| compound | case | theory | remark | result |
|---|---|---|---|---|
| (101)-oriented alpha-cristobalite SiO2 with 4.9 Q3 Si-OH surface sites per nm² | band of the C-C stretch of CH3 bonded to C (mixed with the symmetric N-C stretch of CH2 bonded to C and N; rock of CH3 bonded to C; the higher in wavenumber of 2 such; 5 modes per cell) at the reacting site after the step O-H* + Hf(NEt2)4 → O-Hf(NEt2)3* + HNEt2, computational cell 1.6 nm² in area | r2SCAN+rVV10 | such values missed their lab check in r2SCAN+rVV10; the product may have lower forms | harmonic wave number of the lowest-energy mode in the band 1021 cm⁻¹; maximum harmonic wavenumber among the band's modes 1069 cm⁻¹; harmonic vibrational frequency for an electric field normal to the surface 1051 cm⁻¹; harmonic IR band position for light polarized parallel to the surface 1033 cm⁻¹ |
| OH-functionalized Si(111) surface with one group bonded to each top-layer Si | band of the bend of OH bonded to Si (mixed with the motion of the slab's own bonds; Si-O stretch of OH bonded to Si; 9 modes per cell), computational cell 1.2 nm² in area | r2SCAN+rVV10 | an idealized termination | harmonic wave number of the lowest-energy mode in the band 905 cm⁻¹; maximum harmonic wavenumber among the band's modes 943 cm⁻¹ |
| hydroxylated α-Al2O3(0001), with 15.3 bridging OH per nm² | band of the antisymmetric C-H stretch of CH3 bonded to N (the lower in wavenumber of 2 such; 2 modes per cell) at the reacting site before the step O-H* + O-SiMe2(NMe2)* → (O)2SiMe2* + HNMe2 (earlier: SiMe2(NMe2)2 binds at O-H and loses NMe2 as HNMe2), 1.4 nm² cell | r2SCAN+rVV10 | such values missed their lab check in r2SCAN+rVV10 | harmonic wave number of the lowest-energy mode in the band 2985 cm⁻¹; maximum harmonic wavenumber among the band's modes 2996 cm⁻¹ |
| adsorbate-free Ru(0001) | band of the antisymmetric C-H stretch of CH3 bonded to three Ru (2 modes per cell) at the reacting site after the step SiMe3* → SiMe2* + Me* (earlier: SiMe3(NMe2) dissociates at its bond to NMe2), computational cell 1.0 nm² in area | r2SCAN+rVV10 | such values missed their lab check in r2SCAN+rVV10; the product may have lower forms | harmonic wave number of the lowest-energy mode in the band 2850 cm⁻¹; maximum harmonic wavenumber among the band's modes 2866 cm⁻¹ |
| (0001) surface of β-Si3N4 bearing 6.0 NH2 and 6.0 NH per square nanometer | band of the C-H stretch of CH bonded to two C and Ru (4 modes per cell) at the reacting site after the step N-H* + Ru(EtCp)(dmpd) → N-Ru(EtCp)* + Hdmpd (dmpd = 2,4-dimethylpentadienyl), computational cell 1.5 nm² in area | r2SCAN+rVV10 | such values missed their lab check in r2SCAN+rVV10; the product may have lower forms | harmonic wave number of the lowest-energy mode in the band 3182 cm⁻¹; maximum harmonic wavenumber among the band's modes 3209 cm⁻¹ |